First-principles data

## KHfS2 (space group R-3m)
DFT-LDA results
remark: without LO-TO splitting
top optical phonon: 346 cm⁻¹

## BaAuGa (space group Pnma)
SevenNet-l3i5 (machine-learned potential) results
remark: doubtful: it relaxed to a cell whose proportions differ from the given one's by over 8%; without LO-TO splitting
top optical phonon: 106 cm⁻¹

## BaSc2B2O7 (space group Cmcm)
SevenNet-l3i5 (machine-learned potential) results
remark: without LO-TO splitting
top optical phonon: 1300 cm⁻¹

## Ti2Fe3Co2 (space group Cm)
MACE-MPA-0 (machine-learned potential) results
remark: without LO-TO splitting
top optical phonon: 280 cm⁻¹